[HSE06 (relaxed in HSE06)] oxygen interstitial (O_i) in amorphous Ga-Zn oxide with Ga:Zn = 1:2, averaged over sites (remark: a learned potential made the glass; not checked against measurements, and a related check on crystals missed): transition level below conduction band (0/-1) = 1.02 eV, transition level below conduction band (-1/-2) = 1.69 eV, transition level above valence band (0/-2) = 1.44 eV, transition level above valence band (0/-1) = 1.77 eV, transition level above valence band (-1/-2) = 1.10 eV